Calculated properties

Task: estimate the r²SCAN-D4//ωB97X-D3(BJ) result for the gas-phase reaction SiCl3(CH2CH2CH3) + HOSiH2OSiH2OH → SiCl2(CH2CH2CH3)(OSiH2OSiH2OH) + HCl (second reactant: a molecular model of a pair of neighbouring silanols; surface modeled: silica) (remark: not checked against measurements).
Answer: heat of reaction ΔH at 298 K -42.7 kJ mol⁻¹

Q: What does PBE0-D4//rev-vdW-DF2 give for gaseous Mo2Cl10 in the saturated vapor over solid Mo2Cl10 (molecular crystal, space group P-1, 1 formula unit per primitive cell) (remark: the same calculation in rev-vdW-DF2 missed its lab check on differences between like compounds; melting and decomposition are ignored; the crystal has an imaginary mode; the crystal's vibrations may need more k-points; the crystal's electronic state is unsure)?
A: The mole fraction at the temperature giving a vapor pressure of 1 Torr is 2e-05.

Q: What does PBE0-D3(BJ)//ωB97X-D3(BJ) give for fragmentation of the vapor-phase THF complex CuCl(C4H8O) on electron capture into a CuCl⁻ ion and a THF molecule (thf: tetrahydrofuran) (remark: not checked against measurements)?
A: The 0 K thermochemical limit for the reaction is 0.01 eV.

Task: estimate the scalar-relativistic CCSD(T) result for the Al–Pd pair (neutral atoms, isolated) (lowest electronic state found, head-on collision, by centre-of-mass energy) (remark: not checked against measurements).
Answer: turning-point distance for a collision energy of 1000 eV 0.521 Å and turning-point distance for a collision energy of 3000 eV 0.3514 Å

Task: estimate the ωB97M(2)//PBE0-D3(BJ) result for the gas-phase reaction AlCl2(NC4H8) → AlCl2 + NC4H8 (NC4H8: pyrrolidino) (remark: not checked against measurements).
Answer: bond dissociation enthalpy, ΔH_298 389.2 kJ mol⁻¹

Task: estimate the PBE0-D3(BJ)//ωB97X-D3(BJ) result for the gas-phase reaction Si(CH3)2(N(CH3)2)2 + C6H5OH → Si(CH3)2(OC6H5)(N(CH3)2) + HN(CH3)2 (second reactant: a molecular model of a phenolic hydroxyl; surface modeled: an oxidised carbon mask, or a resist) (remark: not checked against measurements).
Answer: heat of reaction ΔH at 298 K -46.6 kJ mol⁻¹

Task: estimate the TASK on r²SCAN+rVV10 geometries result for ferroelectric t-PbTiO3(001) (P4mm) between (001)-oriented iridium plates with no voltage across them (17 cation planes thick, ending in TiO2, fcc Ir strained to fit the film, abrupt single-domain model) (remark: the same calculation in HSE06 missed its lab check; carriers spilled into the film in r2SCAN+rVV10, so barriers and fields reflect a pinned band edge, not the interface).
Answer: n-type Schottky barrier with polarisation pointing away from the interface 0.65 eV, electron injection barrier at the electrode to which the polarization points -0.42 eV, hole injection barrier at the electrode from which the polarization points away 1.85 eV and p-type Schottky barrier with polarisation pointing towards the interface 2.92 eV

Task: estimate the optB88-vdW//rev-vdW-DF2 result for the reaction Al(C2H5)(EtCp)* → Al(EtCp)* + C2H5* on Al-terminated RuAl(100) (remark: the same calculation in rev-vdW-DF2 missed its lab check).
Answer: barrier height from the adsorbed reactant to the transition state 0.60 eV

Task: estimate the r²SCAN+rVV10 on r²SCAN geometries result for an interstitial Sb atom in organosilicate glass (SiCOH) with 25% CH2 bridges (Fermi level at mid-gap) (remark: not checked against measurements; the glass is a bond-switching model).
Answer: most stable charge state 0.00 e

Task: estimate the r²SCAN molecular dynamics result for one impact of a neutral 15 eV He atom on clean (100)-oriented tungsten surface (incident along the normal, on a line that passes 1.29 Å from W at the top and 1.64 Å from W at the top, slab at 0 K, depths below the host's highest atom, negative above it) (remark: one trajectory, not a mean).
Answer: projectile nearest-neighbour distance after 0.5 fs 3.52 Å, projectile nearest-neighbour distance after 2.9 fs 2.92 Å, projectile nearest-neighbour distance after 5.4 fs 2.36 Å, projectile nearest-neighbour distance after 7.8 fs 1.85 Å, projectile nearest-neighbour distance after 10.5 fs 1.47 Å and projectile nearest-neighbour distance after 13.7 fs 1.47 Å

Q: What does HSE06 on r²SCAN geometries give for an O atom (bonded to 4 Zn; 2.34 Å from the defect) at interstitial H (charge +1; as a hydroxyl; nearest metals Zn at 2.5 Å, Zn at 2.6 Å, Zn at 2.6 Å, Zn at 2.7 Å and Zn at 2.7 Å) in amorphous In-Zn oxide (In:Zn = 1:1) (remark: such values missed their lab check; a learned potential made the glass; the structure isn't a minimum in HSE06; includes a lasting rearrangement of the glass)?
A: The ¹⁷O quadrupolar coupling constant C_Q is 2.00 MHz.

Q: What does harmonic transition-state theory on r²SCAN+rVV10//rev-vdW-DF2 give for the elementary step *AlH(Me-amd) → *AlH + *Me-amd on Ru(0001) (Me-amd: N,N'-dimethylacetamidinate) (remark: the same calculation in rev-vdW-DF2 missed its lab check on barriers)?
A: The lg(k_fwd/s⁻¹) at 200 °C is 4.2, the lg(k_fwd/s⁻¹) at 300 °C is 5.3, the lg(k_fwd/s⁻¹) at 400 °C is 6.0 and the log10 of the reverse reaction rate per site in s⁻¹ at unit coverages and 300 °C is 8.9.

Q: What does r²SCAN+rVV10 on rescaled rev-vdW-DF2 geometries give for subsurface interstitial Si under the Ta(110) surface (1.6 Si atoms/nm², most stable site 2.15 to 4.3 Å deep) (remark: the same calculation in rev-vdW-DF2 missed its lab check on pure metals; metastable, as a structure with a displaced host atom lies over 1 eV lower)?
A: The absorption energy (Si taken from solid Si, negative if exothermic) is 2.33 eV and the energy relative to adsorbed Si is 3.10 eV.

Q: What does PBEsol give for perovskite SrTiO3 with 1 Ta for Ti and 1 N for O in 8 formula units (lowest arrangement found, stress-free, space group P1, pseudocubic axes a ≤ b ≤ c) (remark: not checked against measurements; the cell is polar, so this may be a frozen ferroelectric's response; omits the quantum motion that keeps real SrTiO3 non-polar; includes local shifts around the defects)?
A: The P_ion (formal charges) is 13.3 μC/cm².

Task: estimate the PW6B95-D3(BJ)//ωB97X-D3(BJ) result for the gas-phase ligand-exchange reaction RhCl(PF3)2 + Al(CH3)3 → Rh(CH3)(PF3)2 + Al(CH3)2Cl (remark: not checked against measurements).
Answer: heat of reaction ΔH at 298 K -42.7 kJ mol⁻¹

Task: estimate the LAK on r²SCAN geometries result for an O atom (bonded to 2 In and 1 Zn; 1.73 Å from the defect) at interstitial H (charge +1; as a hydroxyl; nearest metals Zn at 2.4 Å, In at 2.7 Å, In at 2.7 Å, Zn at 2.8 Å and In at 2.9 Å) in amorphous In-Zn oxide (In:Zn = 2:1) (remark: such values missed their lab check; a learned potential made the glass; includes a lasting rearrangement of the glass).
Answer: ¹⁷O quadrupolar coupling constant C_Q 1.90 MHz

Q: What does HSE06 on r²SCAN geometries give for an O atom (bonded to 2 In and 2 Zn; 3.85 Å from the defect) at interstitial H (charge -1; as H on metal; nearest metals In at 1.8 Å, In at 2.0 Å, In at 2.8 Å, In at 3.0 Å and In at 3.4 Å) in amorphous In-Ga-Zn oxide (In:Ga:Zn = 3:1:2) (remark: such values missed their lab check; a learned potential made the glass; usually not the lowest form at this charge; includes a lasting rearrangement of the glass)?
A: The ¹⁷O quadrupolar coupling constant C_Q is -2.19 MHz.

Task: estimate the r²SCAN + harmonic transition-state theory result for migration of the oxygen interstitial in nickel monoaluminide in #221 (under 1 bar each of H2O and H2, as if the solution stayed dilute and no compound formed) (remark: not checked against measurements; rough, as the barrier is comparable to kT).
Answer: log10 permeability in atoms/(m·s) at 100 °C -4.1, log10 permeability in atoms/(m·s) at 400 °C 6.7 and log10 permeability in atoms/(m·s) at 800 °C 11.9

Q: What does rev-vdW-DF2//r²SCAN+rVV10 give for the reaction MoOCl4 → MoOCl3* + Cl* at a full inhibitor layer of pyridine (bound by pyridine → C5H4N* + ½ H2; 4.6 per nm²), less one molecule per cell, on Mo (110), bare (1.54 nm² cell) (remark: not checked against measurements; from a constrained structure, not a true saddle; the inhibitors move aside, over an unknown barrier)?
A: The apparent barrier (transition state vs. separated reactants) is -3.19 eV.

Q: What does DD-PBE0 give for F_O in amorphous In-Ga-Zn-O (In:Ga:Zn = 5:1:6) (at an O site originally bonded to Zn at 1.91 Å, Zn at 1.93 Å, Zn at 1.94 Å, Zn at 1.98 Å) (remark: a learned potential made the glass; not checked against measurements; one site in one model)?
A: The transition level ε(−/+) measured down from the CBM is -0.24 eV.

Task: estimate the r²SCAN+rVV10 result for the reaction H* + H* → H2(g) (recombinative desorption) at facing atoms of two dimer rows (Ge-H and Ge-H) on Si(001)-(2×1) with no spectator adsorbates around the reaction site (2.36 nm² cell) (remark: this method missed its lab check on barriers; a bare dimer is flat rather than buckled in some state; a state with two lone dangling bonds may have a lower, spin-polarized form).
Answer: E_act 1.97 eV and reverse barrier from the adsorbed products 0.36 eV

Task: estimate the PBEsol on r²SCAN+rVV10 geometries result for the short-circuited Ru(0001)/Pca2_1-Hf0.5Zr0.5O2(111)/Ru(0001) heterostructure (6 cation planes thick, ordered alloy, hcp Ru strained to fit the film, abrupt single-domain model, polarization counted from cubic fluorite, with 1/2 N added for each outermost cation at its top interface) (remark: not checked against measurements; such voltages were far off in lab checks, mostly with the wrong sign).
Answer: Vbi at D = 0 (top electron barrier minus bottom) 0.16 V

Task: estimate the PBEsol Born charges result for the cell's unreacted Si-H bonds (8, held in place) around the step Si-H* + HfCl4 → Si-HfCl3* + HCl on Si(111), with one H on each top Si atom (1.2 nm² cell) (remark: not checked against measurements; the product may have lower forms; rough, from few k-points).
Answer: combined infrared band strength of their stretches following the step, for polarisation normal to the surface 46 km/mol

Task: estimate the HSE06 (partly with r²SCAN force constants) + T-matrix and Boltzmann transport result for carbon replacing nitrogen in c-boron nitride (charge -1, no free-carrier scattering, 1e20 defects/cm³, 300 K, relaxation-time approximation) (remark: the same calculation in r2SCAN missed its lab check on dopants that give free carriers; the defect's scattering is probably a little low).
Answer: cut-off frequency below which phonon modes account for 50% of the lattice heat conduction 11 THz and phonon mean free path at 50% cumulative thermal conductivity 330 nm